Computed values

Calculations on a Ta atom (in C8H24N4Ta; bonded to 4 N, and to Cu of the surface) of the adsorbed product of the step Ta(NMe2)5 → Ta(NMe2)4* + NMe2* on Cu(111) (clean surface) (adsorbate coverage of 1.14 per nm²) with r2SCAN+rVV10 (remark: the product may have lower forms) yield a shortest bond length Ta-N of 1.95 Å, a longest bond length Ta-N of 2.01 Å, a bond length Ta-Cu (to the surface) of 3.39 Å and a height above the adsorbate-free surface's top heavy atom of 3.5 Å.

Calculations on a surface Ta atom (bonded to 5 N, and to C of the adsorbate; 0.5 Å below the adsorbate-free surface's top heavy atom) beside reacted CH3F (split into CH3 (on Ta) and F (on Ta)) on clean cubic TaN(100) in a distorted geometry (adsorbate coverage of 0.65 per nm²) with r2SCAN+rVV10 (remark: the thin slab distorts; the surface is metastable, as it has a lower form; other products may be lower) yield a shortest bond length Ta-N of 2.19 Å, a longest bond length Ta-N of 2.39 Å and a bond length Ta-C (to the adsorbate) of 2.19 Å.